First-principles data

zinc blende gallium(III) arsenide in F$\bar{4}$3m, Cu$_{Ga}$-B$_{Ga}$ associate, charge 0, atom: As with 1 B at 2.13 Å, 1 Cu at 2.40 Å and 2 Ga at 2.48 to 2.52 Å, 2.1 Å from the defect / HSE06 ΔSCF on r2SCAN geometries (remark: such values missed their lab check; the ground state's spin is unsure; one k-point can split like atoms by about 0.3 eV; less sure, as charge may have moved towards the hole) / As 3d core-level shift (CLS) referenced to the ideal bulk crystal -0.22 eV
Al$_2$O$_3$/As-terminated In$_{0.5}$Ga$_{0.5}$As(001), As atom (bonded to 1 O at 2.00 Å, 1 Ga at 2.51 Å and 1 In at 2.70 Å; bonded to the added O; 1.1 Å into the In0.5Ga0.5As from the interface) at an As dangling bond (backed by one Al, one Ga and one In) with added OH (charge 0; 0.6 Å into the In0.5Ga0.5As from the interface) in a stack / r2SCAN ΔSCF on HSE06 geometries (remark: atoms' shifts narrowly missed their lab check; one small model of the interface; the alloy is an ordered stand-in) / As 3d CLS vs. the same atom with the defect absent 0.22 eV